{"formula": "Pb3CdSe4", "sg": "Amm2", "case": "at 1 GPa", "xc": "TASK", "median ħω of optical transitions [eV]": 3.945}
{"formula": "Kr", "sg": "Fm-3m", "xc": "r²SCAN+D3(BJ)", "median ħω of optical transitions [eV]": 13.57}
{"formula": "wadsleyite (Mg2SiO4)", "case": "at 10 GPa", "xc": "r2SCAN", "median ħω of optical transitions [eV]": 14.02}
{"formula": "Zr2Pd2InP", "sg": "I-42d", "xc": "WC", "median ħω of optical transitions [eV]": 2.370}
{"formula": "β-ZnMoO4", "xc": "PBEsol", "median ħω of optical transitions [eV]": 4.954}
{"formula": "Bi2AlS4I", "sg": "C2/m", "case": "-2% biaxial strain in the (001) plane", "xc": "PBEsol", "median ħω of optical transitions [eV]": 3.800, "strain energy per atom [meV per atom]": 5.391, "average in-plane normal stress (+ tensile, − compressive) [GPa]": -1.680}
{"formula": "Cs2AgSbF6", "sg": "Fm-3m", "case": "on the lattice of Cs2KSbF6", "xc": "PBEsol", "median ħω of optical transitions [eV]": 8.233}
{"formula": "H4GeNCl3", "sg": "R3", "xc": "r²SCAN+D3(BJ)", "median ħω of optical transitions [eV]": 7.763}
{"formula": "Ru2As3Bi", "sg": "Pm", "xc": "r²SCAN+rVV10", "median ħω of optical transitions [eV]": 2.928}
{"formula": "NaCdF3", "sg": "Pm-3m", "xc": "PBEsol", "median ħω of optical transitions [eV]": 10.48, "Poisson's ratio (Voigt–Reuss–Hill average)": 0.367, "polycrystalline longitudinal sound velocity [km/s]": 4.809, "transverse acoustic velocity vT in polycrystalline form [km/s]": 2.201, "θD^el [K]": 289.1}
{"formula": "P", "sg": "Pa-3", "xc": "r²SCAN+rVV10", "median ħω of optical transitions [eV]": 3.930}
{"formula": "Ca3Ga2O6", "sg": "I4/mmm", "xc": "PBEsol", "median ħω of optical transitions [eV]": 8.161}
{"formula": "SnPt2S4Se2", "sg": "P3m1", "xc": "r²SCAN+rVV10", "median ħω of optical transitions [eV]": 3.040}
{"formula": "PbGaF5", "sg": "C2/c", "xc": "HSE06+BSE", "median ħω of optical transitions [eV]": 7.667}
{"formula": "Li9NS3", "sg": "Pm-3m", "xc": "LAK", "median ħω of optical transitions [eV]": 7.737}
{"formula": "Cd5S4Se", "sg": "I4/m", "case": "+1% uniaxial strain along [001]", "xc": "mBJ", "median ħω of optical transitions [eV]": 5.523}
{"formula": "YbI2", "sg": "Pnnm", "case": "+1.8% shear strain between [001] and [100]", "xc": "EV93", "remark": "4f levels left out", "median ħω of optical transitions [eV]": 7.281}
{"formula": "BeCu2GeS4", "sg": "I-4", "case": "-1.5% biaxial strain in the (001) plane", "xc": "PBEsol", "median ħω of optical transitions [eV]": 4.551, "strain energy per atom [meV per atom]": 3.079, "average in-plane normal stress (+ tensile, − compressive) [GPa]": -1.881}
{"formula": "Lu2Pt2O7", "sg": "Fd-3m", "xc": "PBEsol", "median ħω of optical transitions [eV]": 5.408}
{"formula": "TiSeS4", "sg": "P2/m", "case": "-3.6% biaxial strain in the (100) plane, other dimensions held", "xc": "rev-vdW-DF2", "median ħω of optical transitions [eV]": 2.114, "strain energy per atom [meV per atom]": 30.39, "average in-plane normal stress (+ tensile, − compressive) [GPa]": -6.994}
{"formula": "BaGeAs2O8", "sg": "C2/m", "case": "+1.6% biaxial strain in the (001) plane", "xc": "PBEsol", "median ħω of optical transitions [eV]": 9.332, "strain energy per atom [meV per atom]": 3.405, "average in-plane normal stress (+ tensile, − compressive) [GPa]": 2.700}
{"formula": "InSiTe3", "sg": "P-31m", "case": "+1.5% shear strain between [11-20] and [1-100]", "xc": "rev-vdW-DF2", "median ħω of optical transitions [eV]": 2.693, "strain energy per atom [meV per atom]": 0.530, "shear stress σs [GPa]": 0.363}
{"formula": "LiCa2AgCl6", "sg": "R3", "case": "at 1.5 GPa", "xc": "PBEsol", "median ħω of optical transitions [eV]": 8.802}
{"formula": "Sr2HfPtO6", "sg": "Fm-3m", "case": "at 10 GPa", "xc": "PBEsol", "median ħω of optical transitions [eV]": 7.442}